At the r2SCAN+D3(BJ) level, RuO4 (C2/c) shows an electron effective mass m* of 2.37 m_e.